Calculated properties

Compound & Space group & Functional & Result \\
\hline
cubic Ca$_3$LaAs$_3$ & P2$_1$3, no. 198 & r2SCAN meta-GGA & mass per unit volume 4.34 g cm⁻³; signed distance to the hull of all other phases (positive above) -5 meV/atom; cohesive energy of the solid 4.20 eV per atom \\
tetragonal SiTeO$_5$ & I$\bar{4}$, no. 82 & r2SCAN+rVV10 & atomic volume 10.7 Å³/atom \\